Calculated properties

GaAlP2 in P-4m2; PET-OMat-S (machine-learned potential); lattice thermal conductivity at 300 K, averaged over x, y and z: 43.88 W/m-K; phonon thermal conductivity κ_ph in the plane normal to c at 300 K: 47.88 W/m-K; κ_L along the c axis at 300 K: 35.89 W/m-K; lattice thermal conductivity (κ_xx + κ_yy + κ_zz)/3 at 300 K with one isotope per element: 45.07 W/m-K
trigonal TiSi₂C₃ in P3m1, +0.75% isotropic strain within the (0001) plane; PET-OMat-S (machine-learned potential); lattice thermal conductivity at 300 K, averaged over x, y and z: 99.49 W/m-K; phonon thermal conductivity κ_ph in the plane normal to c at 300 K: 122.2 W/m-K; κ_L along the c axis at 300 K: 54.13 W/m-K; lattice thermal conductivity (κ_xx + κ_yy + κ_zz)/3 at 300 K with one isotope per element: 110.5 W/m-K
magnesite (MgCO3) in R-3c, +1.6% biaxial strain in the (10-10) plane; PET-MAD-S 1.6 (machine-learned potential); lattice thermal conductivity at 300 K, averaged over x, y and z: 13.23 W/m-K; phonon thermal conductivity κ_ph in the plane normal to c at 300 K: 13.35 W/m-K; κ_L along the c axis at 300 K: 12.99 W/m-K; lattice thermal conductivity (κ_xx + κ_yy + κ_zz)/3 at 300 K with one isotope per element: 13.53 W/m-K; vs experiment: unstrained MgCO3 (magnesite, R-3c): thermal conductivity = 5.83 W/(m K) (polycrystal, 298 K), thermal conductivity = 5.84 W/(m K) (293 K)
trigonal scandium aluminum nitride ScAl₃N₄ in P3m1; PET-MAD-S 1.6 (machine-learned potential); lattice thermal conductivity at 300 K, averaged over x, y and z: 89.37 W/m-K; phonon thermal conductivity κ_ph in the plane normal to c at 300 K: 113.0 W/m-K; κ_L along the c axis at 300 K: 42.15 W/m-K; lattice thermal conductivity (κ_xx + κ_yy + κ_zz)/3 at 300 K with one isotope per element: 89.43 W/m-K
gallium monoarsenide (GaAs), -1.5% isotropic strain within the (111) plane; PET-OMat-S (machine-learned potential); lattice thermal conductivity at 300 K, averaged over x, y and z: 32.98 W/m-K; phonon thermal conductivity κ_ph in the plane normal to c at 300 K: 32.71 W/m-K; κ_L along the c axis at 300 K: 33.51 W/m-K; lattice thermal conductivity (κ_xx + κ_yy + κ_zz)/3 at 300 K with one isotope per element: 33.62 W/m-K; vs experiment: unstrained GaAs (F-43m): thermal conductivity = 0.455 W/(cm K), thermal conductivity = 46 W/(m K) (typical value)
tetragonal B₂AsSb in P4̄m2; PET-OMat-S (machine-learned potential); lattice thermal conductivity at 300 K, averaged over x, y and z: 252.8 W/m-K; phonon thermal conductivity κ_ph in the plane normal to c at 300 K: 289.2 W/m-K; κ_L along the c axis at 300 K: 179.9 W/m-K; lattice thermal conductivity (κ_xx + κ_yy + κ_zz)/3 at 300 K with one isotope per element: 322.7 W/m-K
hexagonal GaInO₃; PET-MAD-S 1.6+D3(BJ) (machine-learned potential); lattice thermal conductivity at 300 K, averaged over x, y and z: 23.73 W/m-K; phonon thermal conductivity κ_ph in the plane normal to c at 300 K: 25.05 W/m-K; κ_L along the c axis at 300 K: 21.11 W/m-K; lattice thermal conductivity (κ_xx + κ_yy + κ_zz)/3 at 300 K with one isotope per element: 23.85 W/m-K
hexagonal yttrium silver oxide YAgO₂ in P6₃/mmc; PET-OMAD-S (machine-learned potential); lattice thermal conductivity at 300 K, averaged over x, y and z: 13.43 W/m-K; phonon thermal conductivity κ_ph in the plane normal to c at 300 K: 12.52 W/m-K; κ_L along the c axis at 300 K: 15.25 W/m-K; lattice thermal conductivity (κ_xx + κ_yy + κ_zz)/3 at 300 K with one isotope per element: 13.53 W/m-K
β-strontium carbodiimide, +1.6% isotropic strain within the (0001) plane; PET-OMAD-S (machine-learned potential); lattice thermal conductivity at 300 K, averaged over x, y and z: 7.959 W/m-K; phonon thermal conductivity κ_ph in the plane normal to c at 300 K: 7.977 W/m-K; κ_L along the c axis at 300 K: 7.923 W/m-K; lattice thermal conductivity (κ_xx + κ_yy + κ_zz)/3 at 300 K with one isotope per element: 7.988 W/m-K
c-boron monophosphide; PET-MAD-S 1.6 (machine-learned potential); lattice thermal conductivity at 300 K, averaged over x, y and z: 452.7 W/m-K; lattice thermal conductivity (κ_xx + κ_yy + κ_zz)/3 at 300 K with one isotope per element: 498.9 W/m-K; vs experiment: thermal conductivity = 500 W/(m K) (cubic, 298 K)
LiZnP in F-43m; PBEsol (remark: doubtful); lattice thermal conductivity at 300 K, averaged over x, y and z: 9.683 W/m-K; lattice thermal conductivity (κ_xx + κ_yy + κ_zz)/3 at 300 K with one isotope per element: 9.893 W/m-K
rock-salt CaS in Fm-3m; PBEsol; lattice thermal conductivity at 300 K, averaged over x, y and z: 27.63 W/m-K; lattice thermal conductivity (κ_xx + κ_yy + κ_zz)/3 at 300 K with one isotope per element: 29.73 W/m-K